First-principles data

According to transition-state theory on r2SCAN+rVV10, one silicon atom adsorbed on a 1T-phase ZrS2 monolayer (remark: this method missed its lab check on barriers; may depend on the cell and k-mesh) has a rate per path of hopping in the easiest direction (25 °C) of 1500 s⁻¹, a rate per path of hopping in the easiest direction (100 °C) of 130000 s⁻¹, a rate per path of hopping in the easiest direction (250 °C) of 1.9e+07 s⁻¹ and a rate per path of hopping in the easiest direction (400 °C) of 3.2e+08 s⁻¹.
At the HSE06 level, Ru on Ge's site in diamond-cubic Ge [Fd-3m] (at the measured lattice, charge -1, spin 1/2, about C3v symmetry, nucleus: Ge with 4 Ge at 2.44 to 2.45 Å, 6.1 Å from the atom with the most spin, mean of 3 alike) (remark: sensitive to the k-mesh; rough, as it's sensitive to the k-mesh; the isotropic part lacks core polarization) shows a principal ⁷³Ge hyperfine value (smallest in size) of -21.1 MHz, a principal ⁷³Ge hyperfine value (middle in size) of -21.6 MHz and a principal ⁷³Ge hyperfine value (largest in size) of -23.1 MHz.
At the r²SCAN level, an O atom (bonded to 2 In and 1 Zn; to 3 In and 1 Zn without the defect; 2.88 Å from the defect) at an O vacancy holding one H (charge +1; as H on metal; the missing O was bonded to 3 In; nearest metals In at 1.7 Å, In at 2.0 Å, In at 3.3 Å, Zn at 3.5 Å and In at 3.6 Å) in amorphous In-Zn oxide (In:Zn = 2:1) (remark: such values missed their lab check; a learned potential made the glass; includes a lasting rearrangement of the glass) shows a quadrupole coupling C_Q of ¹⁷O of 2.85 MHz and a field-gradient asymmetry η of 0.45.
According to r²SCAN, an O atom (bonded to 1 In, 1 Ga and 2 Zn; 2.99 Å from the defect) at an O vacancy (charge +2; the missing O was bonded to 1 In, 1 Ga and 2 Zn; nearest metals Zn at 1.9 Å, Zn at 2.2 Å, Ga at 2.4 Å, In at 2.6 Å and Zn at 3.1 Å) in amorphous In-Ga-Zn-O (In:Ga:Zn = 5:1:6) (remark: not checked against measurements; a learned potential made the glass; without the cell's charged background, about 0.2 eV higher per unit of positive charge; with the core hole its sign may differ) has an initial-state O 1s binding-energy shift (relative to its element's mean in the defect-free film) of 0.81 eV and an initial-state O 1s binding-energy shift (relative to the same atom without the defect) of 0.23 eV.
According to RPBE//rev-vdW-DF2, the reaction Mo(C6H6)2* + O* → Mo(cyclo[CCHCHCHCHCH])(C6H6)* + OH* on Mo(111) (remark: this method puts whole depositions too far uphill; an adsorbate's ring lies on the surface, and has nearly left its metal) has a reaction energy (each species adsorbed separately) of -2.52 eV.
According to PBEsol + non-self-consistent spin-orbit coupling on rescaled r2SCAN geometries, a freestanding 1.91-nm-thick (001)-oriented thin film of rhodium monosilicide (RhSi) [Pnma] (24-atomic-layer slab, Si-terminated on both sides, unrelaxed spacing of 0.93 Å to the subsurface Rh layer) has a density of states at the Fermi level of 0.293 states/(eV atom).
According to GGA-PBEsol, the band of the antisymmetric N-H stretch of weakly hydrogen-bonded NH2 bonded to Si (7 modes per cell) at the reacting site before the step N-H* + HfI4 → N-HfI3* + HI on (0001)-oriented β-Si3N4 with 6.0 NH2 and 6.0 NH surface species per nm² (1.5 nm² surface cell) (remark: such values missed their lab check in r2SCAN+rVV10) has a harmonic wavenumber (intensity-weighted mean) of 3509 cm-1.
At the HSE06 level, N on O's site next to interstitial H in β-Ga2O3 [C2/m] (on the O site with 3 Ga neighbours at a mean 1.87 Å, net spin 1 μB at charge +1 and 0 μB at charge 0, in a metastable form at charge +1) (remark: one charge is never the lowest (negative U); such barriers missed their lab check, and real ones can be far lower) shows a classical capture barrier from the configuration-coordinate curves (electron capture at charge +1) of 0.78 eV.